Simulation summary

r2SCAN+D3(BJ) gives the neutral O vacancy (site 3 of 4) in MgZrNb2O8 (magnesium zirconium niobium oxide) [#3] (48-atom cell, from the pure elements) (remark: doubtful: it includes the strain energy of another functional's geometry) a formation energy of 7.0 eV. LDA predicts that an atomically thin sheet of Hf3PtSe8 (hafnium platinum selenide) [#12] (1 layer) has an E_vac − E_VBM of 5.5 eV. PBEsol predicts that the Mo2P3As(010) surface [#8] (7.9 Å film) has an E_vac − E_F of 4.4 eV. r2SCAN gives the (11-20) face of HfZr2S6 (hafnium zirconium sulfide) [#164] (9.4 Å film) (remark: doubtful: the cells may differ in a second way, such as a distortion that only some of them made, so their differences needn't come from the stated change) a calculated E_g of 0.5 eV. r2SCAN+SOC gives Zn on the Cu site (11-fold site) in BaCu8P4 (barium copper phosphide) [#2] (1 in 16) a D(E) averaged from about 0.4 eV below to about 0.4 eV above E_F of 0.264 states/eV per atom. LDA gives a (0001) film of NbCo3 (about 14 Å thick, with Ir for the outermost Co) a D(E) averaged from about 0.2 eV below to about 0.2 eV above E_F of 1.036 states/eV per atom. r2SCAN gives the (11-20) face of LaLuO3 (lanthanum lutetium oxide) [#156] (7.5 Å film) an E_vac − E_VBM of 4.3 eV. HSE06 gives the (110) surface of Ta3Ru2Al [P4/mmm] (4.2 Å film) a calculated E_g of 0.0 eV. mBEEF predicts that Cu on the Pt site (12-fold site) in CaPt7Bi2P2 (calcium platinum bismuth phosphide) [#139] (1 in 14) has a D(E) averaged from about 0.4 eV below to about 0.4 eV above E_F of 0.351 states/eV per atom. PBEsol gives a neutral Sc vacancy (site 1 of 3) in LaSc3O6 [R3] (40-atom cell) a total spin magnetic moment of the cell of 3 Bohr magnetons and a largest local magnetic moment (spin contribution) of 0.434 Bohr magnetons. HSE06 gives the (100) face of YZnNiGe2 (yttrium zinc nickel germanide) [#119] (8.0 Å film) a calculated E_g of 0.0 eV. PBEsol predicts that the (11-20) face of SrRuFeO6 (strontium ruthenium iron oxide) [#149] (5.0 Å film) has a largest local magnetic moment (spin contribution) of 2.612 Bohr magnetons. r2SCAN gives S substituting for I in a sheet of CaTlTeI (1 in 9) a total spin magnetic moment of the cell of 1 Bohr magnetons and a largest local magnetic moment (spin contribution) of 0.438 Bohr magnetons. r2SCAN+SOC gives a neutral Zn vacancy (site 5 of 6) in MgZn6Te7 [R3m] (42-atom cell, from the pure elements) (remark: doubtful: it includes the strain energy of another functional's geometry) a formation energy of 2.5 eV. optB86b-vdW predicts that an atomically thin sheet of VPtSe3Te [#6] (2 layers) has a D(E) averaged from about 0.2 eV below to about 0.2 eV above E_F of 0.394 states/eV per atom, a spin polarization ratio near the Fermi energy of 71.81 % and a largest local magnetic moment (spin contribution) of 1.102 Bohr magnetons. r2SCAN predicts that the (001) face of ZrF4 (zirconium fluoride) [#14] (3.8 Å film) has a calculated direct band gap of 5.498 eV.